When In0.4375Al0.5625P/Ge on GaAs(110) is calculated with HSE06 with spin–orbit coupling (remark: this method failed a lab check: barrier for electrons), the conduction band offset ΔE_c (positive if lower in In₀.₄₃₇₅Al₀.₅₆₂₅P) is -0.166 eV.